Simulation summary

1. 4H-SiC (P63mc), N on C's site next to a vacancy of Si, 4H polytype, charge -1, spin 1, on the hexagonal site of C and the quasi-cubic site of Si, about Cs symmetry, nucleus: Si with 4 C at 1.82 to 1.90 Å, 1.82 Å from the atom with the most spin, mean of 2 alike, the higher in isotropic coupling's size of 2 such: HSE06 (remark: the isotropic part lacks core polarization) eigenvalue of A(²⁹Si) closest to zero 14.0 MHz, ²⁹Si A-tensor principal component of second-largest magnitude 14.7 MHz, silicon-29 hyperfine interaction along the principal axis of strongest coupling 15.2 MHz
2. β-Si$_{3}$N$_{4}$, substitutional antimony on the nitrogen site (Sb$_\text{N}$), charge -3, spin 1/2, on the N site with 3 Si at a mean 1.74 Å, about C1 symmetry, nucleus: Si with 2 N at 1.78 to 1.79 Å, 1 Sb at 2.39 Å and 1 Si at 2.40 Å, 2.39 Å from the atom with the most spin: HSE06 (remark: this charge is never the stable one; the isotropic part lacks core polarization) eigenvalue of A(²⁹Si) closest to zero -101 MHz, ²⁹Si A-tensor principal component of second-largest magnitude -103 MHz, silicon-29 hyperfine interaction along the principal axis of strongest coupling -124 MHz
3. alpha-quartz SiO$_{2}$ (No. 154), phosphorus–hydrogen defect pair (P$_\text{Si}$–H$_\text{i}$), charge -1, spin 1/2, about C1 symmetry, nucleus: Si with 4 O at 1.59 to 1.63 Å, 2.97 Å from the atom with the most spin: HSE06 (remark: this charge is never the stable one; the isotropic part lacks core polarization) eigenvalue of A(²⁹Si) closest to zero -11.1 MHz, ²⁹Si A-tensor principal component of second-largest magnitude -11.8 MHz, silicon-29 hyperfine interaction along the principal axis of strongest coupling -16.2 MHz
4. diamond cubic Si (Fd-3m), interstitial Pt, charge +1, spin 1/2, about C2h symmetry, nucleus: Si with 4 Si at 2.32 to 2.36 Å, 2.32 Å from the atom with the most spin, mean of 2 alike: HSE06 (remark: probably depends on the cell's size; the isotropic part lacks core polarization) eigenvalue of A(²⁹Si) closest to zero 3.01 MHz, ²⁹Si A-tensor principal component of second-largest magnitude 4.98 MHz, silicon-29 hyperfine interaction along the principal axis of strongest coupling 5.61 MHz